Within TM, InSb (R-3m) is found to have a density of states within about 0.2 eV of the Fermi energy of 0.594 states/eV per atom and a Fermi velocity averaged over the Fermi surface of 9.760 10⁵ m/s.